First-principles data

With rSCAN, we obtain for Nb3MoCo2 in Fmm2 a calculated band-gap energy of 0.00 eV.

Calculations on Hg4SnSe5 in I4/mmm with DFT-r2SCAN (remark: without LO-TO splitting) yield a highest phonon wavenumber at q = 0 (without LO–TO splitting) of 154 cm⁻¹.

Calculations on Sn3Si6C in Imm2 (at 4 GPa) with rSCAN yield a DOS near EF (about ±0.2 eV) of 0.116 states/eV per atom.

With r2SCAN+rVV10, we obtain for KFe2IO6 in R3 a largest atomic spin magnetic moment of 3.861 μB.

Calculations on SrCo2GeP in I4mm with DFT-PBEsol yield a DOS near EF (about ±0.2 eV) of 0.583 states/eV per atom, a Hill-averaged shear modulus GH of 47.99 GPa, a VRH-averaged elastic modulus E of 119.9 GPa, an elastic stiffness c11 of 187.1 GPa, an elastic stiffness c12 of 59.20 GPa and an elastic stiffness c13 of 66.52 GPa.

With DFT (LDA), we obtain for RbBa2SbO in P4/mmm a formation enthalpy of -1.63 eV per atom.

Calculations on Li2Ga2S3Se in C2 with DFT (LDA) yield a calculated min. direct gap of 2.795 eV.

With vdW-DF2, we obtain for Ca2LaBiO6 in C2/m a conduction-band effective mass of 0.59 m0.

With DFT-HSE06, we obtain for Mg2ZnAs2 in P3m1 (-1.5% biaxial strain in the (0001) plane) a calculated band-gap energy of 1.21 eV.

Calculations on CdPSeS2 in C2/m with r2SCAN+D3(BJ) yield a conduction-band effective mass of 0.26 m0.

With DFT-PBEsol, we obtain for Mg2CoZn2Cu in C2/m a cell volume per atom of 14.3 A^3/atom.

Calculations on Ti2TaAl5 in Pmm2 with DFT-HSE06 yield a lowest zone-center optical phonon frequency (negative if imaginary) of 149.6 cm⁻¹.

With DFT-PBEsol, we obtain for CsAg3Se2 in P-3m1 a B0 of 12 GPa.

Calculations on TiCr5Se6 in P-31m with DFT-HSE06 (remark: doubtful) yield a net magnetization of 1.44 μB/atom.

With rev-vdW-DF2, we obtain for Sr2PdAl in R3m a DOS near EF (about ±0.2 eV) of 0.812 states/eV per atom and a mean carrier speed at the Fermi energy of 4.045 10⁵ m/s.

Calculations on HgTe in P4_2/mnm (+0.5% biaxial strain in the (001) plane) with PBE0 yield a strain-induced change in total energy of 0.315 meV per atom and an average of the two in-plane principal stresses (tension taken as positive) of 0.271 GPa.